Calculated properties

Calculations on La5Ni5Cu2 (C2/m) with r²SCAN yield a CIE L* of 79, a CIELAB a* of 1, a b* (CIELAB color) of 0.00 and a C* (CIELAB color) of 1.
With r²SCAN, we obtain for Ga4Al3 (C2/m, #12) a CIE L* of 96, a CIELAB a* of 0.00, a b* (CIELAB color) of 0.00 and a C* (CIELAB color) of 0.00.
With r²SCAN, we obtain for Ca3Pd4In2 (C2/m, #12) a CIE L* of 79, a CIELAB a* of 0.00, a b* (CIELAB color) of 8 and a C* (CIELAB color) of 8.
Calculations on Li4Rh2TlIn (P-4m2) with r²SCAN yield a CIE L* of 83, a CIELAB a* of 0.00, a b* (CIELAB color) of 9 and a C* (CIELAB color) of 9.